## single Mg adatom at a square-microfacet (A-type) step on the Au(111) surface
transition-state theory on r2SCAN+rVV10 results
remark: this method missed its lab check on barriers; the adatom is metastable, as it's lower once it enters or rearranges the surface; only a scale, as the barrier is under 3 kT
terrace site-to-site jump frequency per path at 25 °C: 1.4e+11 s⁻¹
terrace site-to-site jump frequency per path at 100 °C: 2.4e+11 s⁻¹
terrace site-to-site jump frequency per path at 250 °C: 4.5e+11 s⁻¹
terrace site-to-site jump frequency per path at 400 °C: 6.3e+11 s⁻¹